Simulation summary

We ran LAK on r2SCAN geometries on carbon-doped AlAs (F-43m) with a dopant concentration of 6.8×10²⁰ atoms/cm³ (3.12% of the aluminum replaced) (neutral dopants in a periodic supercell, undoped r2SCAN lattice parameters, without SOC) (remark: not checked against measurements) and found that its C character of the CBM is 5.6 % and its Ec(minority spin) − Ec(majority spin) is 0.043 eV.